First-principles data

Compound & Case & Functional & Remark & Initial-state chemical shift of the silicon 2p binding energy, referenced to the perfect lattice, for the atom with the higher value of 2 distinct kinds lying 3.7 Å from the centre of the defect [eV] & Initial-state Si 2p core-level binding energy shift relative to the pristine crystal for an atom 4.2 Å from the defect center [eV] & Initial-state Si 2p core-level binding-energy shift relative to the perfect crystal, averaged over 2 atoms 4.5 Å from the defect center [eV] & Initial-state Si 2p core-level binding-energy shift relative to the perfect crystal, averaged over 2 atoms 4.8 Å from the defect center [eV] & Initial-state Si 2p core-level binding energy shift relative to the pristine crystal for an atom 5.4 Å from the defect center [eV] \\
\hline
Si & N-Bi pair (N$_{i}$–Bi$_{Si}$), charge state +2 & r2SCAN meta-GGA & such values missed their lab check; one k-point can split like atoms by about 0.3 eV; the frozen core may make Si's shifts 10 to 20% too large & 1.12 & 0.96 & 0.42 & 0.31 & 0.65 \\